DFT results

Pt₂MnGa intermetallic (space group Fm-3m) (using the Ni₂MnGa cell parameters) was studied in DFT (PBEsol), where its mean nearest-neighbour distance equals 2.480 angstrom and its average of the 8 shortest interatomic distances from the Pt site equals 2.480 angstrom.

Within DFT (PBE), InGa₂AlO₆ (indium gallium aluminum oxide) (space group R3) ((0001) biaxial strain, ε_∥ = +3%, ε_⊥ = 0) is found to have a mean nearest-neighbour distance of 1.994 angstrom, a minimum first-shell coordination distance d_min of Ga of 1.987 angstrom and a longest Ga–X distance (X = first-shell neighbor) of 2.194 angstrom.

tetragonal PbTiO3 (space group P4mm) (+4.5% uniaxial strain along [110], other dimensions held) was studied in DFT (PBEsol), where its mean nearest-neighbour distance equals 2.010 angstrom and its longest Ti–X distance (X = first-shell neighbor) equals 2.011 angstrom.

Within DFT (PBEsol), Fe₂CoPd intermetallic (space group P4/mmm) (using the Fe₂CoNi cell parameters) is found to have a mean nearest-neighbour distance of 2.394 angstrom and an average of the 14 shortest interatomic distances from the Pd site of 2.633 angstrom.

Within DFT (PBEsol), ZrN (space group Fm-3m) (on the lattice of TiN) is found to have a mean nearest-neighbour distance of 2.102 angstrom and an average of the 6 shortest interatomic distances from the Zr site of 2.102 angstrom.

Within DFT (PBE), ilmenite sodium niobate (ε = +2% along [11-20], all other strain components zero) is found to have a mean nearest-neighbour distance of 2.002 angstrom, a minimum first-shell coordination distance d_min of O of 1.899 angstrom and a longest O–X distance (X = first-shell neighbor) of 1.907 angstrom.

Within DFT (PBE), HfNb₅N₆ (hafnium niobium nitride) (space group C2/m) (ε = +1.5% along [100], all other strain components zero) is found to have a mean nearest-neighbour distance of 2.206 angstrom, a minimum first-shell coordination distance d_min of Hf of 2.173 angstrom and a longest Hf–X distance (X = first-shell neighbor) of 2.245 angstrom.

SnSi₄ (tin silicide) (space group Cm) ((010) biaxial strain, ε_∥ = +1%, ε_⊥ = 0) was studied in DFT (PBE), where its mean nearest-neighbour distance equals 2.427 angstrom, its minimum first-shell coordination distance d_min of Sn equals 2.576 angstrom and its longest Sn–X distance (X = first-shell neighbor) equals 2.641 angstrom.

3R-MoSe2 (space group R3m) (+1% biaxial strain in the (0001) plane, other dimensions held) was studied in rev-vdW-DF2, where its mean nearest-neighbour distance equals 2.547 angstrom, its minimum first-shell coordination distance d_min of Se equals 2.547 angstrom and its longest Se–X distance (X = first-shell neighbor) equals 2.548 angstrom.

Within DFT-LDA, Ta3B2Si (space group P-3m1) (on the lattice of Ta3C2Si) is found to have a mean nearest-neighbour distance of 2.273 angstrom and an average of the 6 shortest interatomic distances from the B site of 2.208 angstrom.

ZrTiN2 (space group Cmmm) (+1% biaxial strain in the (010) plane, other dimensions held) was studied in DFT (r2SCAN), where its mean nearest-neighbour distance equals 2.178 angstrom, its minimum first-shell coordination distance d_min of Ti equals 2.123 angstrom and its longest Ti–X distance (X = first-shell neighbor) equals 2.257 angstrom.

Within DFT (PBE), a two-dimensional crystal of FeNbS₄ (iron niobium sulfide) (remark: not the ground state) is found to have a mean nearest-neighbour distance of 2.337 angstrom, a vertical height h between the lowest and highest atoms of 3.033 angstrom, a cell length a of 3.338 angstrom, a lattice constant b of 5.516 angstrom and an average of the 6 shortest interatomic distances from the Fe site of 2.317 angstrom.